r²SCAN+rVV10 run on hexagonal TaMo3Se8 [P-6m2, no. 187], substitutional tellurium impurity at the selenium site (Te(Se)) (site 4 of 4), 1 of 24 replaced (remark: doubtful: it includes the strain energy of another functional's geometry) finished: substitution energy = 0.71 eV
LDA run on In7AsSb6 [I-4m2] finished: calculated gap between filled and empty levels = 0.000 eV
vdW-DF3-opt2 run on orthorhombic AlB2PAs2 [Imm2, no. 44] finished: calculated widest gap near the Fermi level = 0.690 eV, calculated gap between filled and empty levels = 0.690 eV
r²SCAN run on (001) orthorhombic MoCo3 surface [Pmmn, no. 59], film 8.8 angstroms in thickness (remark: doubtful) finished: net magnetic moment = 0.67 μB per atom